DFT results

Experiment gives AgAlS2 (chalcopyrite, I-42d) a density of 3.94 g/cm³.
Q: What does r²SCAN+rVV10 give for silver aluminum sulfide (space group P3m1, No. 156)?
A: The density is 4.56 g/cm3, the E<sub>hull</sub> (compound itself excluded from the hull) is 53 meV per atom and the cohesion energy is 4.11 eV/atom.

Task: estimate the GGA-PBE result for CsFe<sub>2</sub>P<sub>2</sub> (space group I4/mmm, No. 139) (spin-unpolarized).
Answer: density 4.90 g/cm3, cohesion energy 4.02 eV/atom and density of states at the Fermi energy 0.75 per eV per atom

When TiP2O7 (cubic, Pa-3) is measured, the density is 3.106 g/cm³ (x-ray data).
Task: estimate the r²SCAN+rVV10 result for titanium pyrophosphate (space group P2<sub>1</sub>, No. 4).
Answer: density 2.87 g/cm3, E<sub>hull</sub> (compound itself excluded from the hull) 12 meV per atom and cohesion energy 5.91 eV/atom

Task: estimate the r²SCAN result for Th<sub>2</sub>RuPtSb<sub>4</sub> (space group P-4m2, No. 115).
Answer: density 10.57 g/cm3, E<sub>hull</sub> (compound itself excluded from the hull) 179 meV per atom, cohesion energy 4.99 eV/atom and density of states at the Fermi energy 0.66 per eV per atom